DFT results

[r²SCAN] rutile GeO₂, Ga atom occupying a Ge lattice site (Ga(Ge)), charge -1: Ga–O distance to the 4 nearest O neighbors = 1.94 Å, longitudinal force constant Φ_L(Ga–O) for the 4 O atoms nearest to Ga = 6.6 eV/Å², Ga–O distance (5th to 6th nearest O atoms) = 1.96 Å, k_stretch(Ga–O) for the 5th–6th nearest O = 5.1 eV/Å²
[HSE] bixbyite In₂O₃, Ga atom occupying an In lattice site (Ga(In)), S6-symmetric In site, neutral: Ga–O distance to the 6 nearest O neighbors = 2.05 Å, longitudinal force constant Φ_L(Ga–O) for the 6 O atoms nearest to Ga = 1.2 eV/Å²